Simulation summary

Q: What does r2SCAN shifted to the HSE06 gap give for Sr$_{10}$(AsO$_4$)$_6$S (space group P$\bar{3}$)?
A: The onset of direct absorption at 1 per μm is 4.70 eV, the calculated onset above band gap is 0.52 eV, the onset of direct absorption at 10 per μm is 6.03 eV, the direct absorption at 589 nm is 0.00 per μm and the efficiency of an ideal solar cell 0.5 μm thick by direct absorption is 0.0 %.